[PBE] PtOS (P3m1): calculated lowest direct bandgap = 1.221 eV
[r2SCAN] Li5In4 (P-3m1), +2.4% uniaxial strain along [11-20]: mean density of states in a window of roughly ±0.2 eV centred on EF = 0.161 states/eV per atom, E_strained − E_unstrained = 1.789 meV per atom, stress along the uniaxial loading direction (positive for tension) = 1.577 GPa
[PET-OMAD-S (machine-learned potential)] AuCs₃Se (P6₃/mmc): formation energy from the elements = -0.52 eV atom⁻¹
[PBEsol] GeMg₂O₂S₂ (Cm), (001)-plane biaxial strain: +1.2%: hole eff. mass (directional harmonic avg.) = 0.634 m0, E_strained − E_unstrained = 1.762 meV per atom, direction-averaged in-plane stress σip (positive for tension) = 1.686 GPa